Calculated properties

With DFT (r2SCAN), we obtain for BaCaS2 (space group R-3m) a hole effective mass in the heaviest direction of 1.02 mₑ, an energy separation between the highest and second-highest valence bands at the VBM k-point of 0.08 eV, a min[E_CB2(k) − E_CB1(k)] for k near the CBM of 2.96 eV and a closest approach in energy of the top valence band to the next lower band around the VBM of 0.03 eV.

With r2SCAN+rVV10, we obtain for rhombohedral S1 Sb2 Se2 (space group R-3m) a hole effective mass in the heaviest direction of 0.23 mₑ, an energy separation between the highest and second-highest valence bands at the VBM k-point of 2.00 eV, a minimum CB to CB+1 separation ΔE_min around the CBM of 0.80 eV, a closest approach in energy of the top valence band to the next lower band around the VBM of 1.72 eV and a hole effective mass averaged in the layer plane of 0.23 mₑ.

With DFT (r2SCAN), we obtain for monoclinic Bi2 Ca1 Mn2 (space group P21/m) a hole effective mass in the heaviest direction of 2.64 mₑ, an energy separation between the highest and second-highest valence bands at the VBM k-point of 0.76 eV, a minimum CB to CB+1 separation ΔE_min around the CBM of 0.08 eV and a closest approach in energy of the top valence band to the next lower band around the VBM of 0.03 eV.

With a calculation of effective masses (r2SCAN on HSE06+D3's structure, without spin-orbit coupling), we obtain for orthorhombic Br1 Cl1 Sc2 Se2 (space group Pmm2) (remark: or more) a hole effective mass in the heaviest direction of 50 mₑ.

Calculations on cubic H2 Sr1 (space group Fm-3m) with r2SCAN+rVV10 yield a hole effective mass in the heaviest direction of 0.38 mₑ, an energy separation between the highest and second-highest valence bands at the VBM k-point of 3.00 eV, a minimum CB to CB+1 separation ΔE_min around the CBM of 5.00 eV and a closest approach in energy of the top valence band to the next lower band around the VBM of 3.00 eV.

Calculations on rhombohedral Mn2 S1 Se1 (space group R-3m) with r2SCAN+rVV10 yield a hole effective mass in the heaviest direction of 0.76 mₑ, an energy separation between the highest and second-highest valence bands at the VBM k-point of 0.00 eV, a minimum CB to CB+1 separation ΔE_min around the CBM of 0.63 eV and a closest approach in energy of the top valence band to the next lower band around the VBM of 0.00 eV.

Calculations on HgTiO3 (space group R-3c) with r2SCAN+rVV10 yield a hole effective mass in the heaviest direction of 3.71 mₑ, an energy separation between the highest and second-highest valence bands at the VBM k-point of 0.00 eV, a minimum CB to CB+1 separation ΔE_min around the CBM of 0.46 eV and a closest approach in energy of the top valence band to the next lower band around the VBM of 0.00 eV.

Calculations on tetragonal Ba1 Cu2 O2 (space group I41/amd) with DFT (r2SCAN) yield a hole effective mass in the heaviest direction of 4.26 mₑ, an energy separation between the highest and second-highest valence bands at the VBM k-point of 0.15 eV and a mean effective mass m* of the heavier charge carrier of 1.62 mₑ.